First-principles data

Crystal	Symmetry	Theory	Electronic density of states near the Fermi level (within about 0.2 eV) [states/eV per atom]	avg. Fermi velocity v$_{F}$ [10⁵ m/s]
hexagonal SnGe	#194	LDA	0.521	9.766